Calculations on CH3O_ad → HCHO_ad + H_ad on RhSi(011) (MnP-type, Si-terminated, axes b < a < c) with harmonic transition-state theory on optB88-vdW//rev-vdW-DF2 (remark: the same calculation in rev-vdW-DF2 missed its lab check on barriers) yield a log10 of the forward rate constant in s⁻¹ (200 °C) of -1.0, a log10 of the forward rate constant in s⁻¹ (300 °C) of 1.2, a log10 of the forward rate constant in s⁻¹ (400 °C) of 2.8 and a log10 of the backward rate constant in s⁻¹ (300 °C, per site at unit coverages) of 7.2. Calculations on a magnesium dopant on a gallium site (Mg_{Ga}) in monoclinic Ga2O3 (4i Wyckoff site, 6 O neighbours, mean distance 2.00 Å) with DD-RSH-CAM (remark: a lower state may be missing; the carriers may be the host's own; a charge may not be stable; a further charge may be stable; this method missed its lab check) yield a highest stable charge of 1 e. With HSE06//r2SCAN+rVV10, we obtain for initially bare bixbyite Y2O3(111), after adsorbing 1.5 HF per nm² (1.94 nm² cell) a highest occupied level of the slab's upper half (relative to vacuum) of -6.32 eV and a lowest unoccupied level of the slab's upper half (relative to vacuum) of -1.24 eV. With ωB97M-V//ωB97X-D3(BJ), we obtain for the gas-phase dissociative ionization e⁻ + Mo(NtBu)(NH2)2 → Mo(NH2)2⁺ + NtBu + 2 e⁻ (remark: not checked against measurements; a ground state's spin is unsure) a thermochemical threshold energy at 0 K of 11.29 eV.